Simulation summary

Cs2MnCrO4 in I-4
functional: r2SCAN
crystallographic density D_x: 4.86 g cm⁻³
formation energy with respect to competing phases: 28 meV per atom
crystal binding energy relative to isolated atoms: 4.41 eV atom⁻¹

Al2Se3 in #62
functional: a learned potential, which relaxed it where DFT didn't
relaxed volume (MLIP only): 25.94 A^3/atom
formation energy of the structure optimised solely with a machine-learnt potential: -1.031 eV atom⁻¹
MLIP E_hull (MLIP-relaxed structure): 31 meV per atom

CsLa2CuSe4 in #63
functional: PBE
enthalpy of formation: -1.6 eV atom⁻¹

LiV3O6 in Cm
functional: r2SCAN
magnetic moment: 0.4 Bohr magnetons per atom